## baddeleyite (ZrO$_{2}$), O$_{i}$-Ge$_{Zr}$ complex, charge state -2, at the O site coordinated by 3 Zr at 2.05–2.16 Å
r2SCAN meta-GGA results
remark: such values missed their lab check, which had only other elements
initial-state Zr 3d binding-energy shift from the perfect crystal (one atom 1.9 Å from the defect's centre): -0.32 eV
initial-state Zr 3d binding-energy shift from the perfect crystal (one atom 2.0 Å from the defect's centre): -0.58 eV
initial-state Zr 3d binding-energy shift from the perfect crystal (one atom 3.3 Å from the defect's centre): 0.02 eV
initial-state Zr 3d binding-energy shift from the perfect crystal (one atom 3.8 Å from the defect's centre): -0.33 eV

## ordered Hf$_{0.5}$Zr$_{0.5}$O$_{2}$ [#7], V$_{O}$-V$_{Hf}$ complex, polar o-phase, (001) planes stacked Hf/Zr/Hf/Zr, q = -2, O site with 2 × d(Hf–O) of 2.04–2.13 Å and 1 × d(Zr–O) of 2.17 Å
r2SCAN meta-GGA results
remark: such values missed their lab check, which had only other elements
initial-state Zr 3d binding-energy shift from the perfect crystal (one atom 3.0 Å from the defect's centre): -0.12 eV
initial-state Zr 3d binding-energy shift from the perfect crystal (one atom 3.4 Å from the defect's centre): -0.46 eV
initial-state Zr 3d binding-energy shift from the perfect crystal (one atom 3.5 Å from the defect's centre): -0.60 eV
initial-state Zr 3d binding-energy shift from the perfect crystal (one atom 4.0 Å from the defect's centre): -0.63 eV